First-principles data

SrLaCo (Cmcm, #63)
functional: vdW-DF2
remark: doubtful: it relaxed to a cell whose proportions differ from the given one's by over 8%
density of electronic states g(E) within roughly 0.2 eV on either side of the Fermi level: 1.204 states/eV per atom

As₂Se₅ (Fdd2, #43)
functional: r²SCAN
calculated max. energy gap near E_F: 2.128 eV
calculated E_LUMO − E_HOMO: 2.128 eV

Y₆Ge₂SbSe₃ (P1̄, #2), neutral Ge vacancy, 36-site supercell, all Δμ = 0 relative to the elemental phases
functional: HSE
remark: doubtful: it includes the strain energy of another functional's geometry
formation energy: 2.95 eV

Co2Si (Pnma), Li substituting for Co (site 1 of 2), 1 in 16
functional: r²SCAN
density of electronic states g(E) within roughly 0.4 eV on either side of the Fermi level: 0.651 states/eV per atom
spin polarisation near the Fermi level: -27.46 %
total magnetization of the cell: 9.792 μ_B
max. atomic spin moment m_s: 1.179 μ_B

In₂Ti₂O₇ (C2/m, #12)
functional: PBEsol+DMFT
long-time d-shell moment in the paramagnet (maximum over sites): 0.024 μ_B
largest instantaneous d-electron local moment: 1.196 μ_B

Ca₄Bi₄O₈IBr₃ (Cm, #8)
functional: GGA-PBEsol
ρ: 6.247 g/cm^3
mean nearest-neighbor separation: 2.470 angstrom
a-axis length: 11.28 angstrom
lattice constant b: 11.17 angstrom
unit cell dimension c: 6.876 angstrom
conventional-cell β: 113.8 °

BaPb₂Zr₃O₉ (C2, #5)
functional: optB86b-vdW
remark: doubtful: it includes the strain energy of another functional's geometry
ΔH_f: -3.01 eV per atom

Tl₄InBr₅ (I4/m, #87), (100) face, 5.2 Å slab
functional: HSE12s+SOC
calculated E_g^dir: 3.007 eV

Ga₄Se₃S₂ (C2/m, #12)
functional: r²SCAN
average volume per atom: 20.3 Å³ per atom

In2Al2P3As (Fmm2)
functional: r²SCAN
calculated max. energy gap near E_F: 1.696 eV
calculated E_LUMO − E_HOMO: 1.696 eV

LiCuIn₄P₂S₄ (Pmn2₁, #31)
functional: r²SCAN
remark: doubtful
hole effective mass (harmonic mean over directions): 0.456 m_0

InRhBr₆ (C2, #5), 2D sheet, 2-layer-thick film
functional: r2SCAN+D3(BJ)
energy of cleavage: 0.21 J m⁻²